Simulation summary

InGaZnO4 in non-crystalline form, reaction Ga-O + CH3OH → Ga-OCH3 + H-O of one molecule with one Ga-O bond, at one 1.85 Å bond picked as typical, with the attacked Ga bonded to 4 O, and the leaving O to 1 Ga, 1 Zn and 1 In at angles of 112° and 119° to the bond, in the product
functional: r²SCAN+rVV10
remark: a learned potential made the glass; other bonds change too; the molecule falls apart with no barrier; the attacked bond doesn't fully break
Bader charge of the attacked Ga: 1.93 e
Bader charge of the leaving O: -1.28 e
Bader charge of the molecule's O: -1.24 e
Bader charge of the transferred H: 0.61 e

amorphous In-Zn oxide (In:Zn = 1:5), O atom (bonded to 2 In and 2 Zn; 3.71 Å from the defect) at an O vacancy holding one H (charge +1; as H on metal; the missing O was bonded to 2 In and 2 Zn; nearest metals Zn at 2.0 Å, In at 2.2 Å, Zn at 2.3 Å, In at 2.4 Å and In at 2.8 Å)
functional: LAK on r²SCAN geometries
remark: such values missed their lab check; a learned potential made the glass
quadrupole coupling C_Q of ¹⁷O: -2.65 MHz

bare GaAs(110), reaction H2O → OH* + H* (dissociative adsorption), 1.35 nm² cell
functional: r²SCAN+rVV10
remark: this method missed its lab check on barriers
activation barrier (from the adsorbed state): 1.53 eV
transition-state energy (relative to the separated reactants): 0.56 eV
reverse barrier: 0.62 eV

cubic yttrium oxide [Ia-3], Si_{Y}-Si_{Y} complex, charge +2, C1 symmetry, local vibrational mode: the 3rd highest of 8
functional: PBEsol at r²SCAN's lattice
remark: its lab check passed, but had no case like this
harmonic wavenumber: 758 cm-1